First-principles data

With r2SCAN molecular dynamics, we obtain for one impact of a neutral 35 eV Ar atom on rearranged form of amorphous SiO2 with F (incident along the normal, on a line that passes 0.56 Å from F 1.4 Å below the top and 0.92 Å from Si 2.3 Å below the top, slab at 0 K) (remark: not checked against measurements; the total energy wasn't well conserved; one trajectory, not a mean; a learned potential made the glass) a final kinetic energy of the scattered Ar atom of 0.35 eV and a ratio of outgoing to incoming kinetic energy for scattered argon of 1.0 %.
Calculations on one impact of a neutral 25 eV Ar atom on fluorinated monoclinic HfO2(-111), with 18.3 F per nm² (incident along the normal, aimed at a point 0.1 Å from the highest atom, which is F, on a line that passes 0.08 Å from F 1.8 Å above the top and 0.69 Å from Hf at the top, slab at 0 K) with RPBE molecular dynamics (remark: not checked against measurements; the slab relaxed to another structure in this functional; one trajectory, not a mean) yield a final kinetic energy of the scattered Ar atom of 0.58 eV and a ratio of outgoing to incoming kinetic energy for scattered argon of 2.3 %.
Calculations on one impact of a neutral 50 eV Ar atom on pristine Cu(111) (incident along the normal, on a line that passes 0.71 Å from Cu at the top and 1.90 Å from Cu at the top, slab at 0 K) with PBEsol molecular dynamics (remark: not checked against measurements; one trajectory, not a mean) yield a final kinetic energy of the scattered Ar atom of 4.12 eV and a ratio of outgoing to incoming kinetic energy for scattered argon of 8.2 %.
With r2SCAN molecular dynamics, we obtain for one impact of a neutral 25 eV Ar atom on F-passivated 2×1 Si(100) surface with each dimer atom capped by a single F (incident along the normal, on a line that passes 1.28 Å from F 1.5 Å above the top and 1.26 Å from Si at the top, slab at 0 K) (remark: not checked against measurements; one trajectory, not a mean) a final kinetic energy of the scattered Ar atom of 1.74 eV, a ratio of outgoing to incoming kinetic energy for scattered argon of 7.0 %, a polar emission angle of reflected argon, measured from the target normal of 29 degrees and an Ar scattering angle on reflection (0 = undeflected) of 151 degrees.
With RPBE molecular dynamics, we obtain for one impact of a neutral 15 eV Ar atom on restructured model of amorphous Si₃N₄ containing NH₂ and NH (incident along the normal, aimed at a point 0.1 Å from the middle of the widest gap between the top atoms, on a line that passes 1.87 Å from H 2.1 Å below the top and 0.54 Å from N 3.1 Å below the top, slab at 0 K) (remark: not checked against measurements; one trajectory, not a mean; a learned potential made the glass) a final kinetic energy of the scattered Ar atom of 2.50 eV and a ratio of outgoing to incoming kinetic energy for scattered argon of 16.7 %.
Calculations on one impact of a neutral 50 eV Ar atom on pristine W(110) (incident along the normal, on a line that passes 0.87 Å from W at the top and 0.84 Å from W 2.1 Å below the top, slab at 0 K) with r2SCAN molecular dynamics (remark: not checked against measurements; one trajectory, not a mean) yield a final kinetic energy of the scattered Ar atom of 26.26 eV, a ratio of outgoing to incoming kinetic energy for scattered argon of 52.5 %, a polar emission angle of reflected argon, measured from the target normal of 30 degrees and an Ar scattering angle on reflection (0 = undeflected) of 150 degrees.
Calculations on one impact of a neutral 42 eV Ar atom on graphite(0001) (incident along the normal, on a line that passes 0.08 Å from C at the top and 1.36 Å from C at the top, slab at 0 K) with r2SCAN molecular dynamics (remark: not checked against measurements; one trajectory, not a mean) yield a final kinetic energy of the scattered Ar atom of 6.57 eV, a ratio of outgoing to incoming kinetic energy for scattered argon of 15.7 %, a polar emission angle of reflected argon, measured from the target normal of 3 degrees and an Ar scattering angle on reflection (0 = undeflected) of 177 degrees.
Calculations on one impact of a neutral 25 eV Ar atom on bare Ru(0001) (incident along the normal, aimed at a point 0.1 Å from the middle of the widest gap between the top atoms, on a line that passes 1.46 Å from Ru at the top and 1.58 Å from Ru at the top, slab at 0 K) with r2SCAN molecular dynamics (remark: not checked against measurements; one trajectory, not a mean) yield a final kinetic energy of the scattered Ar atom of 3.24 eV, a ratio of outgoing to incoming kinetic energy for scattered argon of 13.0 %, a polar emission angle of reflected argon, measured from the target normal of 8 degrees and an Ar scattering angle on reflection (0 = undeflected) of 172 degrees.
Calculations on one impact of a neutral 25 eV Ar atom on Mo(110), with half a layer of O in threefold hollows (2×1) (incident along the normal, on a line that passes 0.72 Å from O 1.1 Å above the top and 0.97 Å from Mo 0.1 Å below the top, slab at 0 K) with r2SCAN molecular dynamics (remark: not checked against measurements; one trajectory, not a mean) yield a final kinetic energy of the scattered Ar atom of 4.54 eV, a ratio of outgoing to incoming kinetic energy for scattered argon of 18.2 %, a polar emission angle of reflected argon, measured from the target normal of 31 degrees and an Ar scattering angle on reflection (0 = undeflected) of 149 degrees.